crystal	space group	case	method	remark	result
monoclinic (P21/c) HfO2 with La on 3.12% of the cation sites and F on 1.56% of the anion sites	-	stress-free, one quasi-random Hf31LaO63F cell	hybrid DFT (HSE06)	not checked against measurements	shortest pseudocubic lattice parameter 5.153 Å; second-longest pseudocubic lattice parameter 5.190 Å; longest edge of the pseudocubic cell 5.322 Å
Ru(0001) (clean surface)	-	reaction Ru(dmbd)(CO)3 → Ru(dmbd)(CO)2* + CO* (Ru(dmbd)(CO)3 = tricarbonyl(2,3-dimethylbutadiene)ruthenium) at a full inhibitor layer of butanal (bound by butanal → C4H7O* + ½ H2; 3.8 per nm²), simulation cell cross-section 1.57 nm²	optB88-vdW//r²SCAN+rVV10	not checked against measurements; the inhibitors move aside, over an unknown barrier	adsorbed-product state energy with respect to the isolated reactants -0.90 eV
polar orthorhombic (Pca21) ZrO2 with N on 3.12% of the anion sites and compensating vacancies on 1.56% of the O sites	-	σ = 0, Zr32O61N2 supercell	DFT (r2SCAN)	-	mean static relative permittivity at constant strain 25.7; ε_11^S (static, a = long axis) 22.1; static relative permittivity ε_r along the b axis at constant strain 27.0; static dielectric constant parallel to the polarization axis c at constant strain 28.2
NH2(ads) on Ir(211)	-	cell cross-section 1.09 nm^2	rev-vdW-DF2	the surface itself rearranges; at best metastable in rev-vdW-DF2	work function at an adsorbate density of 17.4 nm⁻² 3.36 eV; adsorbate Bader charge, averaged over the adlayer, at 17.4 adsorbates/nm² -0.31 e
cubic NiSi2	Fm-3m	randomly distributed Si_Ni substitutional defects, c = 2.9/100 per lattice site, or 9% relative to Ni sites only	DFT-PBEsol	-	density 4.66 g/cm³; volume change relative to the perfect crystal with the same number of lattice sites (uncertainty at least 0.5 percentage points) 2.2 %
monoclinic ZrO2	-	N interstitial, q = -2, S = 1/2, approximately C1 symmetry	hybrid DFT (HSE06)	this charge is never the stable one	total net spin on nitrogen atoms 0.75 electrons; total net spin on oxygen atoms 0.27 electrons; total net spin on zirconium atoms -0.02 electrons
gas-phase dissociative ionization e⁻ + Zn(OMe)2 → Zn(OMe) + OCH3⁺ (rearranged) + 2 e⁻	-	-	r²SCAN-D4//ωB97X-D3(BJ)	not checked against measurements	thermochemical threshold at 0 K 10.73 eV
Si–Ge bond cleavage in SiF3-GeH3 (a cluster model of SiGe) by HF in aqueous solution	-	3 extra explicit H2O, [etchant] = 1 M, associative pathway	ωB97M-V/SMD//B3LYP-D4	this method missed its lab check; a lower path may exist; ωB97M-V's barriers for Ge and SiGe are far above those from measured etch rates	gas-phase electronic contribution to the activation free energy at 25 °C 112.1 kJ/mol; continuum solvation correction ΔΔG_solv to the free-energy barrier at 25 °C -69.6 kJ/mol; zero-point vibrational energy (ZPVE) contribution to the Gibbs energy of activation at 25 °C 0.3 kJ/mol; ΔH‡_thermal (25 °C, excl. ZPE) 3.7 kJ/mol; entropy term (-TΔS) of the free energy barrier at 25 °C 41.2 kJ/mol
hydroxylated α-Al2O3(0001) surface with 15.3 bridging OH groups per nm²	-	ordered monolayer of the silanetriol C6H8O3Si (O-H* + R-Si(OH)3 → O-Si(OH)2R* + H2O, R = phenyl)	BEEF-vdW on rev-vdW-DF2 geometries	not checked against measurements; the silanes aren't cross-linked; a small difference, which magnifies errors	energy change per molecule added on taking the packing density from 3.41 to 5.11 per nm² (negative if energy is released) 2.9 eV
MoH2 adsorbed on Mo(110)	-	-	rev-vdW-DF2	-	minimum Mo(ads)-Mo(surf) bond distance 2.42 Å; minimum adsorbate–surface H–Mo distance 1.88 Å; adsorbate Mo–H bond length 1.90 Å
N-for-O substitution in amorphous Ga-Zn oxide with 1 Ga to every 1 Zn	-	O site with d(O–Ga) = 1.79 Å and d(O–Zn) = 1.90, 1.95 Å in the defect-free cell	DD-PBE0	a learned potential made the glass; not checked against measurements, and a related check on crystals missed; a single hole may be bound too weakly; one site in one model; includes a lasting rearrangement of the glass	effective electron–electron correlation energy U 0.46 eV
N on O's site in amorphous In-Zn oxide (In:Zn = 1:3)	-	at an O site originally bonded to Zn at 1.96 Å, Zn at 1.96 Å, Zn at 1.99 Å, In at 2.18 Å	HSE06 (relaxed in HSE06)	a learned potential made the glass; not checked against measurements, and a related check on crystals missed; the RPA puts such levels lower in energy; one site in one model; may include the glass's own relaxation	E_c − ε(1+/1-) 0.66 eV